At the DFT-PBEsol level, monoclinic ZrO₂, space group P21/c, with Si substituted on 6.25% of the cation sublattice (clamped to the polar phase's (001) plane at -1% biaxial strain, in its own lowest orientation, one quasi-random Zr30Si2O64 cell) (remark: not checked against measurements; the monoclinic phase is strongly distorted) shows a relative energy with respect to the ferroelectric Pca2_1 film of -27.3 meV per formula unit. At the DFT-r2SCAN level, the (11-21) twin boundary of WC-structured MoP shows a largest interstitial site radius, taken to the nearest atomic centre rather than the atom's surface of 2.04 angstrom. At the DFT-r2SCAN level, substitutional Ca solute on the Re site at the (0001) deformation fault (I2) in rhenium in P6₃/mmc shows a net atomic charge of Ca from Bader analysis, site nearest the fault plane of 1.17 e, a distance between calcium and its closest atom, for Ca on the site nearest the fault plane of 2.862 angstrom, a net atomic charge of Ca from Bader analysis, far from the fault of 1.14 e, a nearest-neighbor distance of Ca far from the fault of 2.849 angstrom and a relaxation volume far from the fault of 8.1 Å3. At the r2SCAN+rVV10 level, Pd adatom on free-standing graphene with a hexavacancy (one six-membered ring missing) whose 6 rim atoms are replaced by O (where it lands) shows a Bader charge of Pd of 0.14 e, a Hirshfeld moment on Pd of 0.00 Bohr magnetons, a total magnetization of 0 Bohr magnetons and a shortest Pd-C distance of 2.09 angstrom. At the r2SCAN+rVV10 level, HNMe2 adsorbed on Si(110), with one H on each top Si atom (coverage 0.80 per nm², intact) shows a shortest nonbonded N···Si distance between adsorbate N and surface Si of 3.09 angstrom. According to DFT-PBEsol, the band of the bend of OH bonded to Hf and Si (mixed with the bend of OH bonded to Si; motion of the slab's own bonds; the higher in wavenumber of 2 such; 2 modes per cell) at the reacting site before the step Hf-O-H* + ZrCl4 → Hf-O-ZrCl3* + HCl (earlier: HfCl4 binds at O-H and loses Cl as HCl, then H2O replaces the grafted group's Cl with OH, releasing HCl (three times)) on Q³ α-cristobalite SiO₂(101) surface (4.9 SiOH nm⁻²) (1.6 nm² cell) (remark: such values missed their lab check in r2SCAN+rVV10) has an intensity-weighted average harmonic wavenumber of 974 cm-1. According to ωB97M-V//ωB97X-D3(BJ), the gas-phase dissociation Ta(NtBu)Br → TaBr + NtBu (remark: not checked against measurements; includes a large, rough spin-orbit shift; a ground state's spin is unsure; spin-contaminated) has a bond cleavage energy at 0 K of 5.82 eV. At the DFT-HSE06 level, a nearest-neighbor Hᵢ–C_O pair in baddeleyite-type hafnia (on the O site with 3 Hf neighbours at a mean 2.08 Å, net spin 0 μB at charge +3 and 1 μB at charge +2, in a metastable form at charge +3) (remark: it has rearranged away from the named sites; one charge is never the lowest (negative U); one vibration describes it poorly; such values missed their lab check) shows a Huang–Rhys factor in charge state +3, starting from the geometry of charge state +2 of 33, an effective phonon frequency ħΩ for charge state +3 in the +3/+2 configuration coordinate diagram of 63 meV and an effective phonon frequency ħΩ for charge state +2 in the +3/+2 configuration coordinate diagram of 39 meV. According to ωB97M-V/SMD//B3LYP-D4, the aqueous cleavage of the Si-O bond of Si(OH)3-OSi(OH)3 (a cluster model of SiO2) by H3PO4 (3 further explicit waters, etchant at 1 mol/L, associative path) (remark: this method missed its lab check; the change with temperature is unreliable) has an activation free energy at 80 °C (largest rise from the reactants or any earlier minimum) of 87.2 kJ mol⁻¹, a log10(k_Eyring/s⁻¹) per bond at 80 °C with 1 mol/L etchant of 0.0, an activation free energy at 160 °C (largest rise from the reactants or any earlier minimum) of 105.3 kJ mol⁻¹ and a log10(k_Eyring/s⁻¹) per bond at 160 °C with 1 mol/L etchant of 0.3. At the DFT-r2SCAN level, V_O–N complex near the a-SiO₂/a-InGaZnO₄ interface, model 2 (1.3 Å into the amorphous InGaZnO4 from interface 2) (remark: one site in one model; shallow levels aren't counted; the passivant doesn't stay bonded at the defect; includes a wider rearrangement of the stack) shows an equilibrium charge state for EF = E_VBM of a-InGaZnO₄ of 4 e and a thermodynamically stable charge state for EF at the a-InGaZnO₄ CBM of -1 e. At the RPBE level, Ru on the Sc site at the Σ5 (210)[001] symmetric tilt grain boundary of L1_2 Al₃Sc (0.89 solute atoms per nm²) (remark: not checked against measurements) shows a segregation energy at the most favorable site relative to the corresponding bulk Al₃Sc site, negative if segregating of -0.62 eV. At the r2SCAN on HSE06 geometries level, a nearest-neighbor Hᵢ–V_Al pair in α-aluminum oxide in R-3c (charge 0, spin 1, about C1 symmetry, nucleus: O with 4 Al at 1.87 to 2.01 Å, 2.5 Å from the atom with the most spin) (remark: the ground state is unsure) shows a site spin magnetisation (Voronoi-cell integration) of 0.121 electrons. At the r2SCAN-D4//ωB97X-D3(BJ) level, gaseous ZrCl4(NMe3) (name: tetrachloro(trimethylamine)zirconium) (remark: not checked against measurements) shows an ionization energy without geometry relaxation of 9.87 eV, an adiabatic IE to a weakly bound cationic complex of fragments of 8.14 eV, an EA (vertical) of 0.66 eV, an EA_ad of 1.09 eV and an anion VDE of 1.37 eV. At the rev-vdW-DF2 level, pseudomorphic Au/Rh(111) (remark: the same calculation in r2SCAN+rVV10 missed its lab check on wetting) shows an energy cost per film atom of growing monolayer 1 from strain-free bulk metal (negative when wetting is favoured) of -0.28 eV, a layer-resolved formation energy per atom, ML 2, relative to unstrained bulk metal of 0.08 eV, a layer-resolved formation energy per atom, ML 3, relative to unstrained bulk metal of 0.16 eV, a surface energy change Δγ at 1 ML, with the film metal referenced to its bulk of -0.72 J/m2, a monolayer binding energy per adatom, relative to atoms in vacuum, for the first ML (> 0 if bound) of 3.65 eV and an energy per film atom to move the first monolayer from on top of the substrate to just below its top layer of 0.86 eV. According to CCSD(T)//ωB97X-D3(BJ), the gas-phase oxidative addition IrCp(CO) + H2 → IrH2Cp(CO) (remark: the same calculation in ωB97M-V missed its lab check on transition metals' reaction enthalpies; strong spin-orbit coupling is left out) has a ΔH of reaction at 298 K of -260.9 kJ mol⁻¹. According to r2SCAN ΔSCF on r2SCAN+rVV10 geometries, an N atom (bonded to O, and to 3 W of the surface) of intact adsorbed NO on adsorbate-free W(110) (coverage 0.88 per nm²) (remark: its lab check passed, but had no case like this; at best metastable, as a reacted form is lower) has a N 1s binding energy (referenced to the Fermi level, calibrated to one measured line) of 398.22 eV. According to HSE06-D3(BJ)//r2SCAN+rVV10, the reaction N-H* + Ta(NMe2)5 → N-Ta(NMe2)4* + HNMe2 (first ligand exchange) on β-Si₃N₄(0001), surface coverage 6.0 NH₂ nm⁻² and 6.0 NH nm⁻² (1.50 nm² cell) (remark: not checked against measurements) has a reactant adsorption energy (negative if bound) of -0.80 eV, an E(separated products) − E(separated reactants) of -0.42 eV and a reaction energy from separated reactants to adsorbed products, before desorption of 0.31 eV. At the binary-encounter-Bethe (BEB) theory on Hartree-Fock orbitals with an ωB97M-V threshold level, gaseous TiF4(NMe3) (name: tetrafluoro(trimethylamine)titanium) (remark: not checked against measurements; Hartree-Fock's electronic state may differ from DFT's) shows a Maxwellian-averaged ionization rate coefficient at an electron temperature of 2 eV of 9.2e-17 m³/s, a Maxwellian-averaged ionization rate coefficient at an electron temperature of 3 eV of 1.1e-15 m³/s, a Maxwellian-averaged ionization rate coefficient at an electron temperature of 5 eV of 1e-14 m³/s and a Maxwellian-averaged ionization rate coefficient at an electron temperature of 10 eV of 7.3e-14 m³/s. At the rev-vdW-DF2 level, cyclo[CH₂CH₂CH₂CH₂CH₂]* on Rh(211) shows a longest C-C bond length in the adsorbate of 1.54 angstrom. According to HSE06 on r2SCAN geometries, an O atom (bonded to 1 In and 3 Zn; 3.74 Å from the defect) at interstitial H (charge -1; as H on metal; nearest metals Zn at 1.6 Å, In at 2.0 Å, Zn at 3.0 Å, Ga at 3.1 Å and Zn at 3.2 Å) in a-In–Ga–Zn–O with cation ratio In:Ga:Zn = 5:1:6 (remark: such values missed their lab check; a learned potential made the glass; usually not the lowest form at this charge) has a ¹⁷O quadrupole coupling constant (C_Q) of -2.94 MHz. At the DFT-r2SCAN level, a Zn atom (bonded to 4 O; 3.73 Å from the defect) at an O vacancy holding one H (charge +1; as H on metal; the missing O was bonded to 2 In and 1 Ga; nearest metals Ga at 1.9 Å, In at 2.1 Å, In at 2.5 Å, Ga at 3.3 Å and In at 3.7 Å) in reduced-density amorphous InGaZnO₄ (ρ = 4.75 g cm⁻³) (remark: such values missed their lab check; a learned potential made the glass) shows a ⁶⁷Zn quadrupolar coupling constant C_Q of -21.7 MHz and an EFG asymmetry parameter η of 0.69. According to r2SCAN with HSE06 band edges, Sn on Zn's site in zinc-blende ZnSe in F-43m (remark: the host's gap may be too narrow) has a (2+/1+) defect level above the top of the valence band of 1.09 eV, a (2+/1+) defect level below the bottom of the conduction band of 1.33 eV, a (1+/0) defect level above the top of the valence band of 1.50 eV and a (1+/0) defect level below the bottom of the conduction band of 0.92 eV. According to HSE06 on r2SCAN+rVV10 geometries, wurtzite AlN with La on 25% of the cation sites, with the dopants filling adjacent basal planes in turn (stress-free, Al36La12N48 cell) (remark: this method missed its lab check) has a computed energy band gap (counting any defect levels) of 2.06 eV. According to r2SCAN+rVV10, a single Ru adatom on Cu(100) with Si in a quarter of its top layer (remark: the adatom is metastable, as it's lower once it enters or rearranges the surface; functionals disagree on its spin; the added element's arrangement is assumed) has a d(ad–Si), shortest, most stable site of 2.25 angstrom, a height h at the preferred adsorption site, above the top atom of the clean surface of 1.47 angstrom, a Bader charge at the lowest-energy site of -0.50 e and an adatom spin moment magnitude (Hirshfeld) at the preferred adsorption site of 1.66 Bohr magnetons.